Compound & Symmetry & System & Functional & Result \\
\hline
N2OSiTi & Cc & +2.4% equibiaxial strain in (001), other strain components zero & PBEsol & mean distance to the nearest neighbour 1.731 Å; shortest distance from Si to its first shell of neighbours 1.654 Å; longest distance from Si to its first shell of neighbours 1.765 Å \\
Cs2LiLaBr6 (CLLB) & Fm-3m & at the lattice parameters of Cs2LiLaCl6 & r2SCAN & mean distance to the nearest neighbour 2.815 Å; mean distance from the Br site to its 2 nearest neighbours 2.682 Å \\
InO3P & R3m & +1.5% uniaxial deformation along [11-20], cell otherwise fixed & rev-vdW-DF2 & mean distance to the nearest neighbour 1.684 Å; shortest distance from P to its first shell of neighbours 1.541 Å; longest distance from P to its first shell of neighbours 1.544 Å \\
PbGe5 (lead germanide) & C2/m & +3% uniaxial deformation along [100], cell otherwise fixed & PBE & mean distance to the nearest neighbour 2.561 Å; shortest distance from Ge to its first shell of neighbours 2.470 Å; longest distance from Ge to its first shell of neighbours 2.742 Å \\
MoO9Te2 & Cmmm & at the lattice parameters of W2MoO9 & PBE & mean distance to the nearest neighbour 1.926 Å; mean distance from the Te site to its 6 nearest neighbours 1.943 Å \\
W2MoO9 & Cmmm & +3% uniaxial strain along [001], other dimensions held & PBE & mean distance to the nearest neighbour 1.927 Å; shortest distance from O to its first shell of neighbours 1.908 Å; longest distance from O to its first shell of neighbours 1.972 Å \\
ordered CdS0.5Se0.5 & P-4m2 & applied [100]–[001] shear of +3.6% & PBEsol & mean distance to the nearest neighbour 2.551 Å; shortest distance from S to its first shell of neighbours 2.531 Å; longest distance from S to its first shell of neighbours 2.535 Å \\
ordered In0.25Al0.75As & Cm & +2% uniaxial deformation along [001], cell otherwise fixed & PBEsol & mean distance to the nearest neighbour 2.488 Å; shortest distance from In to its first shell of neighbours 2.605 Å; longest distance from In to its first shell of neighbours 2.636 Å \\
ordered Hf0.75Zr0.25C & R-3m & -2.25% uniaxial deformation along [0001], cell otherwise fixed & PBE & mean distance to the nearest neighbour 2.313 Å; shortest distance from C to its first shell of neighbours 2.309 Å; longest distance from C to its first shell of neighbours 2.331 Å \\
ordered GaP0.5As0.5 & P3m1 & at the lattice parameters of Al2PAs & PBEsol & mean distance to the nearest neighbour 2.393 Å; mean distance from the Ga site to its 4 nearest neighbours 2.414 Å \\
Ru-Ni-Al compound RuNiAl4 & R-3m & at the lattice parameters of RuNiSi4 & r2SCAN & mean distance to the nearest neighbour 2.351 Å; mean distance from the Al site to its 10 nearest neighbours 2.606 Å \\
Ag4CuNiSn2 & Pm & -3.6% biaxial strain in the (001) plane, other dimensions held & PBE & mean distance to the nearest neighbour 2.755 Å; shortest distance from Ni to its first shell of neighbours 2.698 Å; longest distance from Ni to its first shell of neighbours 3.134 Å \\
GeInS4Sb & R3m & at the lattice parameters of GeBiSbS4 & rVV10 & mean distance to the nearest neighbour 2.662 Å; mean distance from the In site to its 6 nearest neighbours 2.734 Å \\
Ge2PdPt3Si2 & Pm & at the lattice parameters of PdNi3Ge2Si2 & PBEsol & mean distance to the nearest neighbour 2.369 Å; mean distance from the Pt site to its 10 nearest neighbours 2.558 Å \\
V6AlSb (vanadium aluminum antimonide) & Pm-3 & +3% equibiaxial strain in (111), other strain components zero & PBE & mean distance to the nearest neighbour 2.474 Å; shortest distance from Al to its first shell of neighbours 2.744 Å; longest distance from Al to its first shell of neighbours 2.769 Å \\
GaAlO3 (gallium aluminum oxide) & Cm & -2.25% equibiaxial strain in (100), other strain components zero & PBEsol & mean distance to the nearest neighbour 1.805 Å; shortest distance from Ga to its first shell of neighbours 1.804 Å; longest distance from Ga to its first shell of neighbours 2.032 Å \\
purple plague (AuAl2) & Fm-3m & +1% uniaxial strain along [111], other dimensions held & r2SCAN & mean distance to the nearest neighbour 2.609 Å; shortest distance from Al to its first shell of neighbours 2.609 Å; longest distance from Al to its first shell of neighbours 2.618 Å \\
Ba2SnTiO6 (barium tin titanium oxide) & P4/mmm & +1% equibiaxial strain in (110), other strain components zero & PBEsol & mean distance to the nearest neighbour 2.174 Å; shortest distance from Ba to its first shell of neighbours 2.835 Å; longest distance from Ba to its first shell of neighbours 2.932 Å \\
CSiSnZr & - & two-dimensional (2D) nanosheet, at the lattice parameters of PbSiCSn & PBE & mean distance to the nearest neighbour 2.195 Å; height between the outermost atoms 4.659 Å; mean distance from the Zr site to its 6 nearest neighbours 3.126 Å \\
CoGe2Ni3Si2 & Pm & +2.25% equibiaxial strain in (001), other strain components zero & PBEsol & mean distance to the nearest neighbour 2.315 Å; shortest distance from Ni to its first shell of neighbours 2.306 Å; longest distance from Ni to its first shell of neighbours 2.932 Å \\
PbSSe4 & Pmn21 & at the lattice parameters of CdSSe4 & rev-vdW-DF2 & mean distance to the nearest neighbour 2.431 Å; mean distance from the Pb site to its 5 nearest neighbours 3.048 Å \\
HfSn3S8 (hafnium tin sulfide) & - & two-dimensional (2D) nanosheet & r2SCAN & mean distance to the nearest neighbour 2.560 Å; height between the outermost atoms 2.947 Å; lattice constant a 3.657 Å; lattice constant b 12.74 Å; mean distance from the Hf site to its 6 nearest neighbours 2.558 Å \\
Ti3Ir3Ge2Si & P3 & on the lattice of Ti3Co3Ge2Si & PBEsol & mean distance to the nearest neighbour 2.388 Å; mean distance from the Ir site to its 8 nearest neighbours 2.510 Å \\
Nb-Zn compound NbZn3 & Pm-3m & at the lattice parameters of MnZn3 & PBEsol & mean distance to the nearest neighbour 2.637 Å; mean distance from the Nb site to its 12 nearest neighbours 2.637 Å \\